{"formula": "MgCd3Zn2Te2Se4", "sg": "Cm", "xc": "r2SCAN", "energy of formation [eV/atom]": -0.8}
{"formula": "Ti2MnRh2AuAlGa", "sg": "I212121, #24", "xc": "PBEsol", "energy of formation [eV/atom]": -0.7}
{"formula": "Co3Ag", "sg": "P-6m2, #187", "xc": "PBEsol", "energy of formation [eV/atom]": 0.3}
{"formula": "Ba2GaSe", "sg": "Cmcm", "xc": "vdW-DF-cx", "remark": "doubtful: it includes the strain energy of another functional's geometry", "energy of formation [eV/atom]": -1.3}
{"formula": "AgGa4Al3", "sg": "C2/m, #12", "xc": "r2SCAN+SOC", "remark": "doubtful: it includes the strain energy of another functional's geometry", "energy of formation [eV/atom]": 0.1}
{"formula": "Rh4Ni3Ge", "sg": "I4/mmm, #139", "xc": "r2SCAN", "remark": "doubtful", "energy of formation [eV/atom]": -0.1}
{"formula": "NaZn2GaO4", "sg": "I-42m", "xc": "HSE06", "energy of formation [eV/atom]": -1.7}
{"formula": "ordered Hf0.75Zr0.25S2", "sg": "R-3m, #166", "case": "freestanding sheet, 1 layer", "xc": "PET-OMAD-S+D3(BJ) (machine-learned potential)", "energy of formation [eV/atom]": -1.6}
{"formula": "Cu2Ga6AsP3Te4", "sg": "Fmm2, #42", "xc": "PET-MAD-S 1.6+D3(BJ) (machine-learned potential)", "energy of formation [eV/atom]": -0.4}
{"formula": "MnCo3Ga4", "sg": "P4/mmm, #123", "xc": "PET-OMat-S (machine-learned potential)", "energy of formation [eV/atom]": -0.2}
{"formula": "ordered LaIn0.5Ga0.5", "sg": "P4/mmm, #123", "xc": "optB88-vdW", "remark": "doubtful: it includes the strain energy of another functional's geometry", "energy of formation [eV/atom]": -0.5}
{"formula": "RbHgSbSe3", "sg": "P21/c, #14", "xc": "HSE06", "energy of formation [eV/atom]": -0.6}